DFT results

Y4SbAsTe2 (space group P2/m) by r2SCAN+rVV10 -> unscreened Drude plasma energy 3.85 eV, unscreened plasma energy (minimum over polarisation directions) 3.44 eV, energy of the lowest plasmon mode 1.45 eV, transparency window width above the plasmon energy 0.00 eV, solar absorptance of an opaque sample 61 %, luminous transmittance of a 10 nm thick film 56 %